First-principles data

compound  space group  method  result
CsIn2PuI6  P1, no. 1  r²SCAN+U  energy above hull (E_hull) 35 meV per atom; ρ_calc 4.49 g/cm³
cadmium thiochromite thiospinel  -  r²SCAN  B_0 89 GPa
CrCoRh2  Pmmm, no. 47  r²SCAN  ratio of absorption cross-section to particle volume for a small sphere suspended in water at wavelengths of 400 to 700 nm 11 μm²/μm³; ratio of absorption cross-section to particle volume for a small sphere suspended in water at wavelengths of 700 to 1350 nm 2.8 μm²/μm³
NbMo4Ir5  P4/mmm  r²SCAN  interband contribution to ε_2 at 0.5 eV 31; interband contribution to ε_2 at 0.75 eV 27; interband contribution to ε_2 at 1 eV 33; interband contribution to ε_2 at 1.25 eV 36; interband contribution to ε_2 at 1.5 eV 35; interband contribution to ε_2 at 2 eV 34
C24H12Br2F8N6O2  P-1, no. 2  r²SCAN+rVV10  mean net atomic charge of C from Bader analysis 0.39 e; mean net atomic charge of H from Bader analysis 0.19 e; mean net atomic charge of O from Bader analysis -0.79 e; mean net atomic charge of N from Bader analysis -0.80 e; mean net atomic charge of Br from Bader analysis 0.06 e; mean net atomic charge of F from Bader analysis -0.68 e
Rb3CeAc2S6  C2/m  r²SCAN+rVV10  net spin moment 0.1 μB/atom
RbAgTcCl6  P-31c, no. 163  r²SCAN+rVV10  unsigned quadrupole coupling constant (QCC) of Cl 28.5 MHz; Cl NQR frequency ν_NQR (highest line) 14.5 MHz
Rb2Cu(CO3)2  C2/m, no. 12  r²SCAN  VB1–VB2 splitting in the spin channel of the VBM 0.20 eV
RhPd2Sn2  Cmc2_1, no. 36  r²SCAN  CIELAB lightness 77; a* coordinate in CIELAB color space -1; b* coordinate in CIELAB colour space 4; C* value in CIELAB color space 4
K2AuTlO  P2_1/m, no. 11  r²SCAN+rVV10 shifted to the HSE06 gap  RI at 589 nm (along b) 1.52; refractive index n_c at 589 nm 2.63; index of refraction for 589 nm light polarized perpendicular to the bc-plane 2.77
LiAg4Cl5  P3m1, no. 156  r²SCAN+rVV10  m_e* (∥ ab) 0.42 m_e; electron effective mass along the c axis 42 m_e
K2LiMnH6  P-3m1, no. 164  r²SCAN  site-resolved magnetic moment (Mn) 1.56 μB
LiAc3B2O8  P-3m1, no. 164  r²SCAN  energy offset between the first and second valence bands 0.24 eV
Ca3Al2O6  I4/mmm  r²SCAN + SOC  SOC-induced valence-band spin splitting 0.00 meV; valence-band spin-splitting constant 0.00 eV Å; spin-orbit-induced spin splitting in the conduction band 0.00 meV; conduction-band spin-splitting coefficient α 0.00 eV Å
Ag2Zn4Al5  Pbam, no. 55  r²SCAN  4d-projected local density of states at the Fermi level per eV per silver atom 0.053; 3d-projected local density of states at the Fermi level per eV per zinc atom 0.011; 3p-projected local density of states at the Fermi level per eV per aluminum atom 0.26
Hf2Ga5  P4/mbm  r²SCAN  bare Drude plasma energy 3.18 eV; minimum principal-axis bare plasma energy ħω_p,min 2.60 eV; position of the lowest plasmon resonance 15.93 eV; LSPR quality factor −ε′/ε″ (λ = 633 nm) 0.07; solar absorptance of an opaque sample 40 %; T_vis of a 10 nm film 19 %